Computed values

compound	case	functional	remark	barrier change versus r2SCAN for 10 Å migration from the most stable site [eV]
an extra Ag atom in amorphous Na2Si2O5	charge +1, mean over cells	RPA on r2SCAN's orbitals	not checked against measurements; a learned potential made the glass; from 1 of 2 cells	0.02